formula, case, functional, remark, result
SiO2 on Si0.75Ge0.25(001) strained to Si, O atom (bonded to 2 Si at 1.62 Å with an angle of 148°; 2.4 Å from the defect's centre; 5.5 Å into the amorphous SiO2 from the interface) at an O vacancy (charge 0; 4.5 Å into the amorphous SiO2 from the interface) in a stack, r2SCAN ΔSCF on HSE06 geometries, atoms' shifts narrowly missed their lab check; one small model of the interface; the alloy is an ordered stand-in, O 1s core-level shift (CLS) referenced to the same atom in the defect-free cell -0.11 eV
"amorphous multicomponent oxide with In, Ga and Zn cations in a mole ratio of 1:3:2", "O atom (neighbours Ga at 1.85 Å (which has 4 O), Ga at 1.86 Å (4 O), Zn at 2.22 Å (4 O), Zn at 2.24 Å (4 O); 2.52 Å from the defect) at an O vacancy holding one H (charge +1; as H on metal; the missing O was bonded to 1 Ga and 3 Zn; nearest metals Ga at 1.7 Å, Zn at 2.1 Å, Zn at 2.1 Å, Zn at 2.3 Å and Ga at 3.0 Å)", r2SCAN ΔSCF, "not checked against measurements; a learned potential made the glass; without the cell's charged background, about 0.2 eV higher per unit of positive charge", O 1s BE shift vs. mean O BE of the defect-free film 0.61 eV
low-density a-InGaZnO4 model with ρ = 5.24 g·cm⁻³, "O atom (of a hydroxyl; neighbours Ga at 2.09 Å (which has 5 O), Ga at 2.10 Å (5 O), Zn at 2.15 Å (4 O); H at 0.968 Å; 0.97 Å from the defect) at interstitial H (charge +1; as a hydroxyl; nearest metals Ga at 2.4 Å, Ga at 2.5 Å, Ga at 2.5 Å, Ga at 2.6 Å and Zn at 2.8 Å)", r2SCAN ΔSCF, "a learned potential made the glass; without the cell's charged background, about 0.2 eV higher per unit of positive charge", O 1s BE shift vs. mean O BE of the defect-free film 1.72 eV
amorphous InZnO_x (In/Zn = 1/1), "O atom (neighbours Zn at 2.00 Å (which has 4 O), Zn at 2.01 Å (4 O), In at 2.09 Å (5 O), In at 2.25 Å (6 O)), defect-free, quenched sample 4", HSE06 ΔSCF on r2SCAN geometries, not checked against measurements; a learned potential made the glass, O 1s BE shift vs. mean O BE of the defect-free film 0.08 eV
orthorhombic Hf0.5Zr0.5O2(100) on amorphous SiO2, "O atom (bonded to 1 H at 0.97 Å, 2 Hf at 2.21 to 2.26 Å and 1 Zr at 2.39 Å; bonded to the added H; 3.2 Å into the orthorhombic Hf0.5Zr0.5O2 from the interface) at interstitial H (charge +1; 4.0 Å into the orthorhombic Hf0.5Zr0.5O2 from the interface) in a stack", PBEsol ΔSCF on HSE06 geometries, atoms' shifts narrowly missed their lab check; one small model of the interface; the alloy is an ordered stand-in, "O 1s core-level shift (CLS) referenced to the same atom in the defect-free cell 1.95 eV; initial-state part of the defect-induced O 1s BE shift (same atom, with vs. without the defect) 1.28 eV; core-hole screening contribution to the O 1s shift with respect to the same atom in the absence of the defect 0.67 eV"
amorphous InZnO_x (In/Zn = 5/1), "O atom (of a hydroxyl; neighbours Zn at 2.03 Å (which has 5 O), In at 2.15 Å (5 O), In at 2.30 Å (6 O); H at 0.966 Å; 0.97 Å from the defect) at an O vacancy holding two H (charge +2; as one H on metal and a hydroxyl; the missing O was bonded to 4 In and 1 Zn; nearest metals Zn at 2.0 Å, In at 2.3 Å, In at 2.6 Å, In at 2.7 Å and In at 2.8 Å)", LAK ΔSCF on r2SCAN geometries, "a learned potential made the glass; without the cell's charged background, about 0.2 eV higher per unit of positive charge", O 1s BE shift vs. mean O BE of the defect-free film 1.98 eV
"amorphous multicomponent oxide with In, Ga and Zn cations in a mole ratio of 5:1:3", "O atom (of a hydroxyl; neighbours In at 2.17 Å (which has 6 O), In at 2.24 Å (6 O), In at 2.34 Å (6 O); H at 0.973 Å; 0.97 Å from the defect) at an O vacancy holding two H (charge +2; as one H on metal and a hydroxyl; the missing O was bonded to 3 In and 1 Zn; nearest metals In at 2.0 Å, In at 2.5 Å, In at 2.6 Å, Zn at 2.6 Å and In at 3.6 Å)", HSE06 ΔSCF on r2SCAN geometries, "a learned potential made the glass; without the cell's charged background, about 0.2 eV higher per unit of positive charge", O 1s BE shift vs. mean O BE of the defect-free film 1.68 eV
"amorphous multicomponent oxide with In, Ga and Zn cations in a mole ratio of 4:2:3", "O atom (neighbours Zn at 1.80 Å (which has 3 O), In at 2.07 Å (6 O), In at 2.14 Å (6 O)), defect-free, quenched sample 1", r2SCAN ΔSCF, not checked against measurements; a learned potential made the glass, O 1s BE shift vs. mean O BE of the defect-free film 0.16 eV
bare NiAl (110) substrate, "O atom (bonded to C, and to 2 Al of the surface) of intact adsorbed HCHO, coverage 1.08 per nm²", r2SCAN ΔSCF on r2SCAN+rVV10 geometries, not checked against measurements, "ΔE_B(O 1s) relative to C-bonded O in HCHO gas with the surface's pre-adsorption work function added -3.43 eV; O 1s CLS in the initial-state approximation, relative to O bonded to C in gas-phase HCHO, after addition of the adsorbate-free slab's work function 0.89 eV; final-state component ΔE_final of the O 1s shift from O bonded to C in HCHO gas, after addition of the work function of the surface without adsorbate -4.32 eV"
(111)Si/SiO2 structure, O atom (bonded to 2 Si at 1.59 to 1.60 Å with an angle of 167°; 3.0 Å from the defect's centre; 5.9 Å into the amorphous SiO2 from the interface) at interstitial H (charge +1; 5.1 Å into the amorphous SiO2 from the interface) in a stack, PBEsol ΔSCF on HSE06 geometries, atoms' shifts narrowly missed their lab check; one small model of the interface, "O 1s core-electron binding energy shift (ΔCEBE), zeroed at the interior average of the amorphous SiO2 film without the defect 0.79 eV; initial-state contribution to the O 1s core-level shift relative to the mean line position inside defect-free amorphous SiO2 0.82 eV; final-state contribution to the O 1s core-level shift relative to the mean line inside defect-free amorphous SiO2 -0.03 eV"
amorphous InGaO_x (In/Ga = 1/1), "O atom (neighbours Ga at 1.93 Å (which has 5 O), In at 2.18 Å (6 O), In at 2.19 Å (7 O), In at 2.36 Å (6 O); 2.48 Å from the defect) at interstitial H (charge -1; as H on metal; nearest metals Ga at 1.7 Å, In at 2.0 Å, Ga at 2.7 Å, In at 3.3 Å and In at 3.3 Å)", r2SCAN ΔSCF, "not checked against measurements; a learned potential made the glass; usually not the lowest form at this charge; without the cell's charged background, about 0.2 eV higher per unit of positive charge", O 1s BE shift vs. mean O BE of the defect-free film -0.78 eV
"bare Si(100), with buckled dimers (p(2×2))", "O atom (bonded to H and Si, and to Si of the surface) of intact adsorbed SiMe3(OH), coverage 0.85 per nm²", PBEsol ΔSCF on r2SCAN+rVV10 geometries, "not checked against measurements; at best metastable, as a reacted form is lower", core-level O 1s binding-energy shift (relative to O bonded to H and Si in gaseous SiMe3(OH)) 0.76 eV